Au₂BaO₂ in Fddd, orthorhombic, Sr substituting for Ba, 1 in 6; r2SCAN+SOC; substitutional energy 0.20 eV
Y₂PTe in R3̄m, rhombohedral, neutral native Y interstitial, 28-atom cell, from the pure elements; DFT-r2SCAN; formation enthalpy 5.01 eV
Zr4Co in Ibam, (010) surface, 12.6 Å film; HSE12s; electronic DOS in a window of about ±0.2 eV centered on the Fermi energy 0.811 states/eV per atom
NiPbF6 in R-3; PBEsol+DMFT; computed electronic band gap 3.40 eV
MgGeP₂O₈ in C2/m, monoclinic, neutral H interstitial defect, 48-atom cell; DFT (LDA); computed electronic gap between occupied and empty levels 0.000 eV
ZrVSe4 in P21; DFT-r2SCAN; net spin moment 0.17 μ_B/atom
MoLiRbO₄ in P6₃, hexagonal; DFT-HSE06; formation energy per atom -2.17 eV per atom
SmC₃O₆H₃ in R3m, rhombohedral, neutral native O interstitial, 26-atom cell, from the pure elements; MACE-MPA-0 (machine-learned potential) (remark: doubtful); formation enthalpy -2.18 eV